At the RPBE on r2SCAN+rVV10 geometries level, a zero-bias junction of FE Hf0.5Zr0.5O2(001) (Pca2_1) with Ta-terminated TaN(111) on both sides (8 cation planes thick, ordered alloy, rock-salt TaN strained to fit the film, abrupt single-domain model, polarization counted from cubic fluorite, polarized from bottom to top, with one O moved from the film's outermost layer into the electrode at the bottom interface, one per 79 Å², neutral cell) (remark: not checked against measurements; an electrode reconstructed; the defect is spread over several sites; an unfinished lab check has two electrodes in the wrong order) shows a film-to-electrode O transfer energy ΔE of 0.56 eV. At the r2SCAN level, an In atom (neighbours O at 2.09, 2.12, 2.12, 2.29 and 2.34 Å; nearest metal Zn at 3.10 Å; 2.35 Å from the defect) at an O vacancy (charge +1; the missing O was bonded to 2 In, 1 Ga and 1 Zn; nearest metals Ga at 1.8 Å, Zn at 2.3 Å, In at 2.4 Å, In at 3.1 Å and Ga at 3.7 Å) in amorphous InGaZnO4 of low density (5.24 g/cm³) (remark: not checked against measurements; a learned potential made the glass; this method's Ga and In couplings were 30 to 70% too small in two measured radicals; the isotropic part lacks core polarization; this form is never the stable one in HSE06) shows an isotropic ¹¹⁵In HFCC of 208 MHz, a ¹¹⁵In A-tensor principal value (smallest by absolute value) of 203 MHz, a ¹¹⁵In hyperfine interaction along the principal axis of second-strongest coupling of 205 MHz and a ¹¹⁵In hyperfine coupling tensor principal component (largest in magnitude) of 216 MHz.